Calculated properties

Q: What does DFT (PBEsol) give for Pb2CaBiBr2Cl (P4/mmm)?
A: The E_form is -0.95 eV per atom.

Task: estimate the BEEF-vdW result for Ca3Y2ScPt6 (C2).
Answer: E_form -1.04 eV per atom

Q: What does PET-MAD-S 1.6 (machine-learned potential) give for Ta5Pt (Cmmm)?
A: The E_form is -0.22 eV per atom.

Q: What does HSE06 hybrid DFT give for ScAgSSe (R-3m)?
A: The E_form is -1.25 eV per atom.